Calculated properties

We ran LAK on r²SCAN geometries on an In atom (with a share of the trapped electrons; neighbours O at 2.14, 2.23, 2.24, 2.38 and 2.63 Å; nearest metal In at 2.80 Å; 5.23 Å from the defect) at an O vacancy holding one H (charge -1; as H on metal; the missing O was bonded to 2 In and 2 Ga; nearest metals Ga at 1.8 Å, Ga at 2.3 Å, In at 2.5 Å, Zn at 3.4 Å and In at 3.5 Å) in a-InGaZnO4 cooled at a rate of 270 × 10¹² K/s (remark: such values missed their lab check, which had only other elements; a learned potential made the glass; the structure isn't a minimum in HSE06; it may ionize in a larger cell; metals trap two of the electrons, and in HSE06 such forms are almost never as stable as charge +1; includes a lasting rearrangement of the glass) and found that its ¹¹⁵In C_Q is -317 MHz and its EFG asymmetry parameter η is 0.73.